Tl3CdICl4 (C2/m)
functional: r2SCAN+rVV10
bulk modulus B0: 13 GPa

Ni3CuLa8O16 (C2/m)
functional: r2SCAN+U
bulk modulus B0: 134 GPa